Relaxed structures from a DFT study of these cases:
- W(CO)6 adsorbed on a full inhibitor layer of aniline (bound by aniline → C6H6N* + ½ H2; 4.5 per nm²) on bare TiN(100)
- the reaction W(CO)6 → W(CO)5* + CO* at a full inhibitor layer of aniline (bound by aniline → C6H6N* + ½ H2; 4.5 per nm²) on bare TiN(100)
- the reaction [C6H6N]* + W(CO)6 → [C6H6N]W(CO)5* + CO at a full inhibitor layer of aniline (bound by aniline → C6H6N* + ½ H2; 4.5 per nm²) on bare TiN(100)
- W(CO)6 adsorbed on a full inhibitor layer of aniline (bound by aniline → C6H6N* + ½ H2; 4.5 per nm²), less one molecule per cell, on bare TiN(100)
- the reaction [C6H6N]* + W(CO)6 → [C6H6N]W(CO)5* + CO at a full inhibitor layer of aniline (bound by aniline → C6H6N* + ½ H2; 4.5 per nm²), less one molecule per cell, on bare TiN(100)
- the reaction W(CO)6 → W(CO)5* + CO* at a full inhibitor layer of aniline (bound by aniline → C6H6N* + ½ H2; 4.5 per nm²), less one molecule per cell, on bare TiN(100)

They can include metastable forms and reference structures, such as a clean host or a free molecule. Learned potentials proposed many of the starting structures, and made any amorphous part.

A slab (C54H48N88O6Ti80W), relaxed in r2SCAN+rVV10 with the first 80 atoms held:
277
Lattice="13.3585 0 0 0 13.3585 0 0 0 30" pbc="T T F"
N 0 0 6
N 6.679 0 6
Ti 4.676 0.668 6
Ti 11.355 0.668 6
N 2.672 1.336 6
N 9.351 1.336 6
Ti 0.668 2.004 6
Ti 7.347 2.004 6
N 5.343 2.672 6
N 12.023 2.672 6
Ti 3.34 3.34 6
Ti 10.019 3.34 6
N 1.336 4.008 6
N 8.015 4.008 6
Ti 6.011 4.676 6
Ti 12.691 4.676 6
N 4.008 5.343 6
N 10.687 5.343 6
Ti 2.004 6.011 6
Ti 8.683 6.011 6
N 0 6.679 6
N 6.679 6.679 6
Ti 4.676 7.347 6
Ti 11.355 7.347 6
N 2.672 8.015 6
N 9.351 8.015 6
Ti 0.668 8.683 6
Ti 7.347 8.683 6
N 5.343 9.351 6
N 12.023 9.351 6
Ti 3.34 10.019 6
Ti 10.019 10.019 6
N 1.336 10.687 6
N 8.015 10.687 6
Ti 6.011 11.355 6
Ti 12.691 11.355 6
N 4.008 12.023 6
N 10.687 12.023 6
Ti 2.004 12.691 6
Ti 8.683 12.691 6
Ti 0 0 8.112
Ti 6.679 0 8.112
N 4.676 0.668 8.112
N 11.355 0.668 8.112
Ti 2.672 1.336 8.112
Ti 9.351 1.336 8.112
N 0.668 2.004 8.112
N 7.347 2.004 8.112
Ti 5.343 2.672 8.112
Ti 12.023 2.672 8.112
N 3.34 3.34 8.112
N 10.019 3.34 8.112
Ti 1.336 4.008 8.112
Ti 8.015 4.008 8.112
N 6.011 4.676 8.112
N 12.691 4.676 8.112
Ti 4.008 5.343 8.112
Ti 10.687 5.343 8.112
N 2.004 6.011 8.112
N 8.683 6.011 8.112
Ti 0 6.679 8.112
Ti 6.679 6.679 8.112
N 4.676 7.347 8.112
N 11.355 7.347 8.112
Ti 2.672 8.015 8.112
Ti 9.351 8.015 8.112
N 0.668 8.683 8.112
N 7.347 8.683 8.112
Ti 5.343 9.351 8.112
Ti 12.023 9.351 8.112
N 3.34 10.019 8.112
N 10.019 10.019 8.112
Ti 1.336 10.687 8.112
Ti 8.015 10.687 8.112
N 6.011 11.355 8.112
N 12.691 11.355 8.112
Ti 4.008 12.023 8.112
Ti 10.687 12.023 8.112
N 2.004 12.691 8.112
N 8.683 12.691 8.112
Ti 4.701 0.651 10.22
Ti 11.379 0.651 10.223
N 2.678 1.329 10.238
N 9.357 1.329 10.238
Ti 0.669 2.002 10.231
Ti 7.349 2.003 10.232
N 5.338 2.678 10.242
N 12.017 2.677 10.242
Ti 3.311 3.355 10.223
Ti 9.99 3.354 10.222
Ti 6.056 4.686 10.23
Ti 12.735 4.685 10.229
N 4.007 5.343 10.249
N 10.686 5.343 10.249
Ti 1.96 6.004 10.221
Ti 8.64 6.004 10.221
Ti 4.698 7.33 10.222
Ti 11.379 7.33 10.221
N 2.677 8.008 10.237
N 9.357 8.009 10.237
Ti 0.671 8.683 10.23
Ti 7.349 8.682 10.23
N 5.338 9.357 10.241
N 12.018 9.357 10.241
Ti 3.312 10.033 10.222
Ti 9.991 10.034 10.223
Ti 6.056 11.366 10.229
Ti 12.736 11.367 10.231
N 4.007 12.023 10.248
N 10.687 12.022 10.249
Ti 1.96 12.683 10.221
Ti 8.64 12.684 10.222
N 6.677 0.007 10.259
N 13.356 0.006 10.26
N 1.338 4.001 10.255
N 8.018 4.001 10.255
N 6.676 6.686 10.258
N 13.356 6.686 10.257
N 1.339 10.681 10.255
N 8.018 10.681 10.255
Ti 2.667 1.343 12.222
Ti 9.342 1.342 12.225
Ti 5.352 2.664 12.225
Ti 12.03 2.662 12.224
Ti 3.999 5.345 12.239
Ti 10.681 5.345 12.239
Ti 2.661 8.021 12.226
Ti 9.343 8.022 12.223
Ti 5.352 9.342 12.223
Ti 12.032 9.342 12.224
Ti 4.002 12.025 12.238
Ti 10.68 12.024 12.24
N 4.646 0.669 12.326
N 11.326 0.668 12.33
N 0.67 2.004 12.333
N 7.35 2.007 12.331
N 3.359 3.331 12.341
N 10.041 3.331 12.334
N 6.006 4.679 12.342
N 12.682 4.678 12.34
N 2.014 6.015 12.323
N 8.694 6.016 12.324
N 4.645 7.347 12.326
N 11.324 7.348 12.326
N 0.671 8.686 12.328
N 7.349 8.685 12.33
N 3.362 10.011 12.331
N 10.04 10.011 12.337
N 6.004 11.359 12.341
N 12.687 11.358 12.341
N 2.016 12.695 12.327
N 8.694 12.696 12.326
Ti 1.365 3.999 12.533
Ti 8.05 4.003 12.536
Ti 6.65 6.668 12.521
Ti 13.33 6.667 12.516
Ti 1.372 10.683 12.535
Ti 8.047 10.683 12.534
Ti 6.649 13.349 12.522
Ti 13.332 13.348 12.528
H 9.557 1.76 14.435
H 9.495 8.423 14.442
H 2.938 8.461 14.399
N 6.581 0.185 14.49
N 13.267 0.17 14.503
H 2.705 1.69 14.481
N 8.127 4.045 14.499
N 1.41 4.055 14.496
N 6.584 6.859 14.487
N 13.267 6.862 14.48
N 1.452 10.709 14.499
N 8.1 10.728 14.497
H 5.19 4.571 14.605
H 11.85 4.587 14.638
H 5.124 11.292 14.619
H 11.871 11.251 14.571
H 0.446 0.984 14.797
H 7.148 0.984 14.772
H 7.74 4.931 14.822
H 1.032 4.954 14.793
H 0.473 7.664 14.756
H 7.129 7.672 14.769
H 1.063 11.588 14.838
H 7.714 11.616 14.814
C 9.162 2.037 15.411
C 2.504 8.692 15.371
C 9.111 8.713 15.419
C 2.416 2.059 15.463
C 5.244 5.116 15.543
C 1.784 9.891 15.547
C 11.905 11.781 15.518
C 8.46 3.249 15.563
C 1.757 3.299 15.582
C 11.886 5.163 15.559
C 5.954 6.332 15.592
C 12.606 6.373 15.585
C 8.423 9.934 15.564
C 5.189 11.843 15.553
C 5.932 13.04 15.596
C 12.624 12.991 15.596
H 3.348 6.932 16.249
H 10.004 0.296 16.327
H 9.942 6.973 16.343
H 3.285 0.361 16.433
C 2.806 7.851 16.433
C 9.476 1.227 16.493
C 9.422 7.909 16.505
C 2.782 1.31 16.57
H 4.227 3.59 16.639
H 10.849 10.244 16.564
C 11.35 11.2 16.648
H 10.835 3.681 16.687
C 4.722 4.55 16.697
C 11.337 4.639 16.721
H 4.131 10.35 16.658
C 4.652 11.297 16.71
C 6.052 0.329 16.842
C 6.057 6.978 16.84
C 12.695 7.056 16.815
H 13.221 8.002 16.848
C 12.709 0.257 16.859
H 13.235 1.203 16.947
H 6.594 1.267 16.893
C 8.122 3.625 16.883
C 1.483 3.75 16.893
H 6.57 7.931 16.895
C 1.431 10.229 16.873
C 8.089 10.32 16.882
H 7.603 4.564 17.041
H 0.984 4.704 17.023
H 7.576 11.264 17.034
H 0.907 11.162 17.052
C 2.433 8.199 17.725
C 9.127 1.616 17.781
C 9.08 8.31 17.791
C 2.525 1.789 17.851
C 4.858 5.186 17.927
C 11.45 5.317 17.93
C 1.759 9.401 17.932
C 11.452 11.821 17.888
C 4.805 11.934 17.937
C 8.457 2.826 17.962
C 1.872 3.012 17.996
C 5.524 6.409 17.983
C 12.131 6.531 17.964
C 8.42 9.525 17.965
C 12.127 13.035 17.973
C 5.505 13.138 17.989
H 9.373 0.983 18.625
H 2.671 7.543 18.553
H 9.325 7.681 18.638
H 2.847 1.22 18.712
H 4.452 4.731 18.822
H 11.017 4.897 18.829
H 11.009 11.366 18.765
H 4.383 11.495 18.832
H 12.193 0.186 18.926
H 5.628 0.302 18.932
H 5.628 6.931 18.929
H 12.222 7.082 18.894
H 1.476 9.697 18.935
H 8.183 3.151 18.96
H 1.675 3.411 18.985
H 8.15 9.859 18.961
O 1.709 12.225 19.588
O 12.359 2.724 19.832
C 1.274 12.935 20.369
C 12.934 2.03 20.533
O 3.169 2.581 21.587
C 2.226 1.943 21.698
W 0.54 0.792 21.85
O 11.268 12.342 21.889
C 12.21 12.989 21.898
C 1.443 12.947 23.237
C 13.209 1.945 23.393
O 1.939 12.284 24.025
O 12.836 2.579 24.268

A slab (C54H48N88O6Ti80W), relaxed in r2SCAN+rVV10 with the first 80 atoms held:
277
Lattice="13.3585 0 0 0 13.3585 0 0 0 30" pbc="T T F"
N 0 0 6
N 6.679 0 6
Ti 4.676 0.668 6
Ti 11.355 0.668 6
N 2.672 1.336 6
N 9.351 1.336 6
Ti 0.668 2.004 6
Ti 7.347 2.004 6
N 5.343 2.672 6
N 12.023 2.672 6
Ti 3.34 3.34 6
Ti 10.019 3.34 6
N 1.336 4.008 6
N 8.015 4.008 6
Ti 6.011 4.676 6
Ti 12.691 4.676 6
N 4.008 5.343 6
N 10.687 5.343 6
Ti 2.004 6.011 6
Ti 8.683 6.011 6
N 0 6.679 6
N 6.679 6.679 6
Ti 4.676 7.347 6
Ti 11.355 7.347 6
N 2.672 8.015 6
N 9.351 8.015 6
Ti 0.668 8.683 6
Ti 7.347 8.683 6
N 5.343 9.351 6
N 12.023 9.351 6
Ti 3.34 10.019 6
Ti 10.019 10.019 6
N 1.336 10.687 6
N 8.015 10.687 6
Ti 6.011 11.355 6
Ti 12.691 11.355 6
N 4.008 12.023 6
N 10.687 12.023 6
Ti 2.004 12.691 6
Ti 8.683 12.691 6
Ti 0 0 8.112
Ti 6.679 0 8.112
N 4.676 0.668 8.112
N 11.355 0.668 8.112
Ti 2.672 1.336 8.112
Ti 9.351 1.336 8.112
N 0.668 2.004 8.112
N 7.347 2.004 8.112
Ti 5.343 2.672 8.112
Ti 12.023 2.672 8.112
N 3.34 3.34 8.112
N 10.019 3.34 8.112
Ti 1.336 4.008 8.112
Ti 8.015 4.008 8.112
N 6.011 4.676 8.112
N 12.691 4.676 8.112
Ti 4.008 5.343 8.112
Ti 10.687 5.343 8.112
N 2.004 6.011 8.112
N 8.683 6.011 8.112
Ti 0 6.679 8.112
Ti 6.679 6.679 8.112
N 4.676 7.347 8.112
N 11.355 7.347 8.112
Ti 2.672 8.015 8.112
Ti 9.351 8.015 8.112
N 0.668 8.683 8.112
N 7.347 8.683 8.112
Ti 5.343 9.351 8.112
Ti 12.023 9.351 8.112
N 3.34 10.019 8.112
N 10.019 10.019 8.112
Ti 1.336 10.687 8.112
Ti 8.015 10.687 8.112
N 6.011 11.355 8.112
N 12.691 11.355 8.112
Ti 4.008 12.023 8.112
Ti 10.687 12.023 8.112
N 2.004 12.691 8.112
N 8.683 12.691 8.112
Ti 4.699 0.652 10.222
Ti 11.379 0.652 10.221
N 2.678 1.33 10.237
N 9.357 1.33 10.237
Ti 0.67 2.003 10.232
Ti 7.349 2.003 10.231
N 5.338 2.678 10.241
N 12.017 2.678 10.242
Ti 3.311 3.354 10.223
Ti 9.99 3.355 10.223
Ti 6.056 4.686 10.23
Ti 12.735 4.686 10.23
N 4.008 5.343 10.248
N 10.687 5.343 10.25
Ti 1.961 6.003 10.221
Ti 8.64 6.004 10.222
Ti 4.7 7.33 10.221
Ti 11.379 7.33 10.223
N 2.679 8.008 10.237
N 9.358 8.008 10.237
Ti 0.671 8.682 10.23
Ti 7.35 8.682 10.232
N 5.338 9.357 10.241
N 12.018 9.357 10.241
Ti 3.312 10.034 10.221
Ti 9.991 10.033 10.222
Ti 6.056 11.366 10.229
Ti 12.735 11.366 10.228
N 4.007 12.023 10.248
N 10.687 12.022 10.248
Ti 1.961 12.685 10.221
Ti 8.64 12.684 10.221
N 6.677 0.007 10.258
N 13.356 0.007 10.258
N 1.338 4.001 10.256
N 8.018 4.002 10.255
N 6.677 6.685 10.259
N 13.356 6.685 10.259
N 1.339 10.681 10.253
N 8.018 10.681 10.255
Ti 2.661 1.341 12.226
Ti 9.342 1.341 12.225
Ti 5.352 2.663 12.224
Ti 12.031 2.664 12.225
Ti 4.001 5.345 12.238
Ti 10.681 5.346 12.24
Ti 2.665 8.022 12.223
Ti 9.343 8.022 12.225
Ti 5.353 9.343 12.224
Ti 12.033 9.341 12.224
Ti 4.002 12.025 12.238
Ti 10.68 12.024 12.238
N 4.646 0.668 12.327
N 11.324 0.668 12.326
N 0.669 2.005 12.334
N 7.35 2.006 12.329
N 3.361 3.332 12.335
N 10.04 3.332 12.335
N 6.006 4.679 12.342
N 12.685 4.678 12.346
N 2.017 6.015 12.326
N 8.695 6.016 12.326
N 4.646 7.348 12.326
N 11.327 7.347 12.33
N 0.673 8.686 12.327
N 7.35 8.685 12.332
N 3.362 10.011 12.333
N 10.041 10.01 12.334
N 6.005 11.359 12.341
N 12.685 11.358 12.337
N 2.015 12.696 12.323
N 8.695 12.695 12.323
Ti 1.37 4.002 12.539
Ti 8.05 4.002 12.537
Ti 6.649 6.667 12.524
Ti 13.334 6.666 12.518
Ti 1.37 10.682 12.529
Ti 8.048 10.683 12.533
Ti 6.651 13.349 12.52
Ti 13.327 13.348 12.523
H 2.905 1.782 14.416
H 9.582 1.777 14.438
H 2.852 8.435 14.443
H 9.505 8.424 14.435
N 6.593 0.184 14.487
N 13.251 0.161 14.493
N 1.431 4.031 14.507
N 8.113 4.037 14.5
N 6.578 6.848 14.492
N 13.293 6.866 14.488
N 1.439 10.731 14.488
N 8.113 10.73 14.495
H 5.133 4.587 14.61
H 11.823 11.248 14.563
H 5.168 11.272 14.614
H 11.866 4.602 14.653
H 0.447 0.963 14.79
H 7.15 0.991 14.767
H 1.039 4.912 14.837
H 7.71 4.916 14.822
H 0.498 7.67 14.758
H 7.138 7.651 14.777
H 1.05 11.62 14.802
H 7.737 11.622 14.813
C 2.483 2.021 15.391
C 9.177 2.043 15.413
C 2.481 8.737 15.421
C 9.119 8.711 15.412
C 5.198 5.133 15.547
C 5.229 11.821 15.55
C 11.889 11.769 15.513
C 1.761 3.22 15.56
C 8.454 3.243 15.564
C 11.898 5.183 15.57
C 5.935 6.332 15.596
C 12.633 6.386 15.596
C 8.434 9.933 15.561
C 1.782 9.952 15.56
C 5.957 13.026 15.594
C 12.617 12.973 15.588
H 3.348 0.276 16.277
H 10.045 0.317 16.332
H 9.947 6.967 16.33
H 3.345 7.021 16.362
C 2.8 1.192 16.457
C 9.499 1.238 16.495
C 9.429 7.904 16.495
C 2.816 7.954 16.515
H 4.142 3.632 16.645
H 10.859 10.227 16.575
H 10.796 3.733 16.691
C 4.662 4.579 16.702
C 11.317 4.681 16.726
H 4.19 10.314 16.653
C 11.368 11.177 16.655
C 4.699 11.267 16.707
C 6.073 0.315 16.841
C 6.054 6.974 16.846
C 12.723 7.073 16.824
C 12.738 0.223 16.854
H 13.265 1.167 16.932
H 6.604 1.258 16.892
C 1.407 3.564 16.885
C 8.103 3.611 16.882
H 6.59 7.915 16.901
H 13.269 8.01 16.862
C 8.105 10.318 16.88
C 1.456 10.352 16.875
H 7.565 4.54 17.039
H 0.932 11.29 17.02
H 7.598 11.265 17.036
H 0.875 4.494 17.06
C 2.433 1.547 17.75
C 9.139 1.619 17.782
C 9.091 8.302 17.783
C 2.491 8.373 17.8
C 1.747 2.744 17.948
C 4.812 5.212 17.931
C 11.412 5.375 17.928
C 11.524 11.776 17.9
C 4.844 11.906 17.933
C 8.449 2.817 17.962
C 5.508 6.418 17.989
C 12.119 6.575 17.964
C 8.435 9.52 17.961
C 1.813 9.579 17.965
C 12.208 12.986 17.985
C 5.53 13.118 17.986
H 2.684 0.902 18.582
H 9.4 0.992 18.625
H 9.336 7.672 18.629
H 2.765 7.765 18.651
H 4.389 4.77 18.825
H 10.919 4.99 18.812
H 11.118 11.302 18.785
H 4.429 11.461 18.829
H 12.33 0.118 18.943
H 5.644 0.282 18.93
H 5.626 6.937 18.934
H 12.191 7.145 18.884
H 1.466 3.04 18.953
H 8.166 3.136 18.959
H 1.553 9.924 18.961
H 8.169 9.852 18.958
O 1.618 5.746 19.678
O 11.782 2.455 19.772
C 12.24 3.19 20.516
C 0.905 5.304 20.452
O 10.75 6.604 21.229
C 11.575 5.847 21.463
W 13.046 4.486 21.885
C 1.155 3.12 22.296
O 1.976 2.356 22.516
C 11.872 3.66 23.344
C 0.477 5.772 23.268
O 0.914 6.49 24.042
O 11.222 3.199 24.163

A slab (C54H48N88O6Ti80W), relaxed in r2SCAN+rVV10 with the first 80 atoms held:
277
Lattice="13.3585 0 0 0 13.3585 0 0 0 30" pbc="T T F"
N 0 0 6
N 6.679 0 6
Ti 4.676 0.668 6
Ti 11.355 0.668 6
N 2.672 1.336 6
N 9.351 1.336 6
Ti 0.668 2.004 6
Ti 7.347 2.004 6
N 5.343 2.672 6
N 12.023 2.672 6
Ti 3.34 3.34 6
Ti 10.019 3.34 6
N 1.336 4.008 6
N 8.015 4.008 6
Ti 6.011 4.676 6
Ti 12.691 4.676 6
N 4.008 5.343 6
N 10.687 5.343 6
Ti 2.004 6.011 6
Ti 8.683 6.011 6
N 0 6.679 6
N 6.679 6.679 6
Ti 4.676 7.347 6
Ti 11.355 7.347 6
N 2.672 8.015 6
N 9.351 8.015 6
Ti 0.668 8.683 6
Ti 7.347 8.683 6
N 5.343 9.351 6
N 12.023 9.351 6
Ti 3.34 10.019 6
Ti 10.019 10.019 6
N 1.336 10.687 6
N 8.015 10.687 6
Ti 6.011 11.355 6
Ti 12.691 11.355 6
N 4.008 12.023 6
N 10.687 12.023 6
Ti 2.004 12.691 6
Ti 8.683 12.691 6
Ti 0 0 8.112
Ti 6.679 0 8.112
N 4.676 0.668 8.112
N 11.355 0.668 8.112
Ti 2.672 1.336 8.112
Ti 9.351 1.336 8.112
N 0.668 2.004 8.112
N 7.347 2.004 8.112
Ti 5.343 2.672 8.112
Ti 12.023 2.672 8.112
N 3.34 3.34 8.112
N 10.019 3.34 8.112
Ti 1.336 4.008 8.112
Ti 8.015 4.008 8.112
N 6.011 4.676 8.112
N 12.691 4.676 8.112
Ti 4.008 5.343 8.112
Ti 10.687 5.343 8.112
N 2.004 6.011 8.112
N 8.683 6.011 8.112
Ti 0 6.679 8.112
Ti 6.679 6.679 8.112
N 4.676 7.347 8.112
N 11.355 7.347 8.112
Ti 2.672 8.015 8.112
Ti 9.351 8.015 8.112
N 0.668 8.683 8.112
N 7.347 8.683 8.112
Ti 5.343 9.351 8.112
Ti 12.023 9.351 8.112
N 3.34 10.019 8.112
N 10.019 10.019 8.112
Ti 1.336 10.687 8.112
Ti 8.015 10.687 8.112
N 6.011 11.355 8.112
N 12.691 11.355 8.112
Ti 4.008 12.023 8.112
Ti 10.687 12.023 8.112
N 2.004 12.691 8.112
N 8.683 12.691 8.112
Ti 4.707 0.636 10.238
Ti 11.381 0.654 10.222
N 2.681 1.329 10.245
N 9.36 1.329 10.243
Ti 0.669 2.002 10.241
Ti 7.355 2.007 10.225
N 5.34 2.674 10.238
N 12.018 2.679 10.243
Ti 3.311 3.353 10.219
Ti 9.991 3.353 10.221
N 8.02 4.004 10.249
Ti 6.059 4.688 10.22
Ti 12.738 4.685 10.228
N 4.008 5.342 10.244
N 10.687 5.343 10.248
Ti 1.961 5.998 10.212
Ti 8.64 6.008 10.217
Ti 4.697 7.329 10.215
Ti 11.37 7.334 10.22
N 2.677 8.013 10.232
N 9.354 8.009 10.232
Ti 0.668 8.682 10.219
Ti 7.349 8.676 10.228
N 5.336 9.356 10.244
N 12.015 9.36 10.236
Ti 9.984 10.034 10.225
Ti 3.315 10.051 10.23
Ti 6.051 11.36 10.237
Ti 12.733 11.373 10.236
N 4.011 12.023 10.242
N 10.684 12.024 10.247
Ti 1.97 12.683 10.234
Ti 8.639 12.686 10.236
N 0 0.008 10.264
N 6.681 0.004 10.277
N 1.338 3.998 10.257
N 6.674 6.684 10.254
N 13.353 6.685 10.252
N 1.337 10.683 10.256
N 8.015 10.681 10.261
Ti 2.666 1.349 12.225
Ti 9.349 1.355 12.235
Ti 5.362 2.67 12.212
Ti 12.035 2.667 12.229
Ti 3.997 5.343 12.231
Ti 10.684 5.348 12.232
Ti 2.664 8.02 12.214
Ti 9.326 8.011 12.238
Ti 5.346 9.333 12.228
Ti 12.027 9.345 12.214
Ti 10.668 12.031 12.239
N 4.659 0.686 12.332
N 11.331 0.672 12.327
N 7.362 2.019 12.306
N 3.367 3.325 12.335
N 10.042 3.336 12.333
N 6.006 4.676 12.336
N 12.682 4.685 12.346
N 2.016 6.018 12.303
N 8.692 6.017 12.311
N 4.639 7.345 12.318
N 11.321 7.348 12.312
N 0.668 8.682 12.298
N 7.338 8.663 12.314
N 3.354 10.006 12.335
N 10.034 10.02 12.326
N 6.016 11.34 12.346
N 12.686 11.359 12.347
Ti 4.018 12.02 12.271
N 2.012 12.698 12.33
N 0.674 2.01 12.363
N 8.686 12.699 12.39
Ti 1.375 4.011 12.543
Ti 8.056 4.004 12.542
Ti 6.639 6.661 12.523
Ti 13.333 6.68 12.498
Ti 1.358 10.664 12.53
Ti 8.026 10.661 12.535
Ti 6.722 13.347 12.531
Ti 13.327 13.34 12.548
H 9.925 8.523 14.153
H 5.489 0.705 14.383
N 13.304 6.969 14.448
H 2.885 8.335 14.405
N 13.228 0.119 14.533
N 6.393 0.257 14.518
H 9.731 1.904 14.501
N 8.151 4.088 14.485
N 1.52 4.213 14.49
N 6.53 6.799 14.483
N 8.041 10.472 14.51
N 1.372 10.592 14.493
H 11.743 11.232 14.545
H 5.183 4.462 14.624
O 3.943 12.088 14.556
H 12.103 4.596 14.724
H 1.271 5.184 14.683
H 0.418 7.843 14.666
H 0.371 0.948 14.845
H 2.361 1.671 14.795
H 7.697 4.957 14.769
H 7.062 7.621 14.768
H 0.898 11.425 14.84
H 7.434 11.149 14.965
C 9.339 8.477 15.07
C 2.529 8.634 15.389
C 8.517 9.569 15.426
C 9.449 2.286 15.48
C 11.866 11.7 15.518
C 8.642 3.432 15.584
C 5.252 5.01 15.559
C 12.162 5.181 15.636
C 5.918 6.249 15.591
C 12.767 6.448 15.603
H 10.231 6.619 15.647
C 1.803 9.829 15.552
C 3.609 12.198 15.637
C 12.632 12.878 15.625
C 2.194 2.222 15.722
C 1.772 3.562 15.667
H 8.532 12.606 15.844
C 6.591 0.21 15.863
C 9.646 7.468 15.974
H 4.779 1.29 16.283
H 3.401 6.904 16.29
H 10.55 0.765 16.487
C 2.874 7.833 16.466
H 10.816 10.138 16.532
C 7.729 12.981 16.467
C 9.942 1.65 16.604
C 11.36 11.067 16.645
C 5.622 0.771 16.723
H 4.303 3.466 16.691
C 4.783 4.434 16.731
O 5.175 10.171 16.698
H 11.298 3.652 16.844
C 11.727 4.643 16.835
C 6.01 6.905 16.832
C 12.859 7.17 16.808
H 13.291 8.164 16.791
C 8.206 9.676 16.799
C 12.811 0.052 16.92
C 2.393 1.587 16.942
C 8.35 3.9 16.883
C 1.606 4.236 16.897
H 1.311 5.278 16.885
H 6.468 7.882 16.86
C 1.524 10.222 16.88
H 2.675 0.543 16.96
H 0.003 0.977 17.034
H 7.729 4.782 16.993
H 0.991 11.151 17.049
H 7.663 10.545 17.134
C 9.244 7.556 17.297
C 8.58 8.707 17.71
C 5.249 10.675 17.729
C 2.566 8.228 17.762
C 7.854 12.939 17.833
C 9.651 2.129 17.877
C 11.568 11.596 17.915
C 8.842 3.254 18.003
C 4.929 5.074 17.957
C 11.862 5.348 18.026
C 5.536 6.326 17.994
C 12.422 6.622 18
H 9.482 6.763 17.993
C 1.908 9.439 17.956
C 12.295 12.777 18.038
C 5.757 0.748 18.102
C 2.198 2.262 18.141
C 1.805 3.597 18.102
H 8.756 12.512 18.26
H 2.847 7.608 18.604
C 6.873 0.124 18.693
H 5.05 1.296 18.713
H 10.044 1.622 18.75
H 8.313 8.828 18.752
H 11.181 11.085 18.789
H 4.56 4.607 18.861
H 5.633 6.861 18.933
H 12.518 7.199 18.913
H 8.593 3.64 18.986
H 1.651 4.15 19.022
H 11.526 4.907 18.958
H 1.671 9.772 18.961
H 12.473 13.212 19.015
H 2.327 1.747 19.084
O 2.283 12.545 19.141
C 3.393 12.253 19.209
W 5.285 11.59 19.542
H 7.132 0.336 19.723
C 7.084 10.85 20.145
C 4.461 10.014 20.347
O 8.068 10.441 20.576
O 3.991 9.069 20.82
C 5.182 12.595 21.313
O 5.086 13.149 22.313
